Calculated properties

When trigonal Cr3NbHf2N6 (No. 156) is calculated with HSE03, the computed energy gap is 0.00 eV.

When Zn5SeTe4 (I-4m2) is calculated with TM, the computed energy gap is 1.29 eV.

When monoclinic Pd3Pt3Si8 (No. 10) (at the lattice parameters of Pd3Pt3Ge8) is calculated with r²SCAN (remark: doubtful: the cells may differ in a second way, such as a distortion that only some of them made, so their differences needn't come from the stated change), the N(E) within ~0.4 eV of E_F is 0.331 states/eV per atom.

When orthorhombic Mg2Cd3S4Se (No. 44) (at the lattice parameters of Mg2Zn3S4Se) is calculated with GGA-PBEsol, the orientationally averaged effective hole mass (harmonic average) is 0.442 m0.

We ran LDA on tetragonal CoPd5Si3 (No. 119) and found that its N(E) within ~0.2 eV of E_F is 0.374 states/eV per atom.

When PdNi6 (R-3m) is calculated with r2SCAN-L, the net magnetization is 0.62 μB/atom.

When Ba4SiGe3 (Cm) (+0.8% uniaxial strain along [010]) is calculated with HSE, the N(E) within ~0.2 eV of E_F is 0.210 states/eV per atom, the ΔE vs. the undeformed cell is 0.385 meV atom⁻¹ and the uniaxial normal stress (compression negative) is 0.473 GPa.

When Ge2SnTe4 (C2/m) (-0.8% biaxial strain in the (001) plane) is calculated with GGA-PBEsol, the computed energy gap is 0.00 eV.

When Ni2In-type SrF2 (at 12 gigapascals) is calculated with GGA-PBEsol, the absorption edge at α = 10 μm⁻¹ is 7.769 eV, the R at 589 nm is 6.373 %, the n at 589 nm is 1.675, the absorption index k at 589 nm is 0.000, the n at 193 nm is 1.851 and the absorption index k at 193 nm is 0.000. In experiments on SrF2 (Fm-3m) at ambient pressure, the refractive index is 1.438 (at 589 nm, 298 K).

We ran LDA on rhombohedral Cs4CrGeBr12 (No. 166) and found that its net magnetization is 0.12 μB/atom.

When TlIBr6 (P-1) is calculated with HSE, the computed energy gap is 2.52 eV.

We ran BEEF-vdW on orthorhombic Cu2HgSnTe4 (No. 42) and found that its V/N is 32.2 Å³/atom.

When rhombohedral SrAl2TiO6 (No. 155) is calculated with r²SCAN, the orientationally averaged effective hole mass (harmonic average) is 1.339 m0.

When trigonal Li2ReBr6 (No. 162) is calculated with rVV10 (remark: not the ground state), the elastic constant C44 is 3.98 GPa, the maximum atom-resolved spin moment is 2.116 μB and the Poisson's ratio (Voigt–Reuss–Hill average) is 0.290.

When calcite-type FeBO3 (No. 167) is calculated with HSE, the net magnetization is 0.00 μB/atom.

When monoclinic BaSbO3 (No. 12) (under uniaxial strain of +1.5% in the [001] direction) is calculated with GGA-PBEsol, the ΔE vs. the undeformed cell is 1.629 meV atom⁻¹ and the uniaxial normal stress (compression negative) is 2.443 GPa.